Simulation summary

Task: estimate the r2SCAN+D4 result for AsS₂SbSe [Pnma].
Answer: density ρ 4.48 g/cm^3 and energy relative to competing phases 26 meV atom⁻¹

Q: What does DFT (r2SCAN) give for Mg26SiTe27 [R3m]?
A: The K0 is 36 GPa.

Task: estimate the DFT (r2SCAN) result for O₁₃Sn₃Ta₂Zn₂ [P-1].
Answer: enthalpy of formation -2.21 eV atom⁻¹

Task: estimate the DFT (r2SCAN) result for CsBC8 [P63/mmc].
Answer: density ρ 2.61 g/cm^3, energy relative to competing phases 14 meV atom⁻¹, cohesive energy per atom 6.90 eV atom⁻¹ and Fermi-level density of states 0.01 per eV per atom

Task: estimate the PBEsol, with HSE06's band energies result for CuPt-type In₀.₅Ga₀.₅P (carriers: electrons).
Answer: electron mobility μe along the most favorable axis, from full electron–phonon matrix elements 3400 cm2/V·s, electron mobility perpendicular to the c axis in a tetragonal, trigonal or hexagonal crystal 3400 cm2/V·s, c-axis electron mobility (tetragonal, trigonal or hexagonal) 2300 cm2/V·s, n-type weighted mobility μn(md*/m0)^(3/2) 130 cm2/V·s, electron momentum relaxation time 230 fs and magnitude of the Seebeck coefficient at an electron concentration of 10¹⁸ cm⁻³ in that model 190 μV/K

Task: estimate the r2SCAN+rVV10 result for Hg₁₁Te₁₃ [P-42m] (non-spin-polarized).
Answer: V/N 35.7 Å3/atom

Task: estimate the DFT (r2SCAN) result for interstitial He in Ti7Nb2C6Sb2 [C2/m].
Answer: E_bind (single He interstitial) -0.88 eV, effective volume of one added helium atom 1.8 Å3 and ΔM_tot of the cell on adding one He atom 0.00 μB

Q: What does r2SCAN+rVV10 give for AsCs₃S₄ [Pnma]?
A: The enthalpy of formation is -1.11 eV atom⁻¹.

Q: What does DFT (r2SCAN) give for Fe₁₂Ga₃Rh₁₆ [Fm-3m]?
A: The V/N is 13.7 Å3/atom.

Q: What does DFT (r2SCAN) give for C₃In₂N₆ [P6₃/mcm]?
A: The calculated energy band gap is 1.04 eV.

Q: What does DFT (r2SCAN) give for Ca₂LaO₆Ru [Pc]?
A: The calculated energy band gap is 1.54 eV.

Q: What does r2SCAN0 give for Ba₂₆MgO₂₇ [R3m]?
A: The density ρ is 5.94 g/cm^3.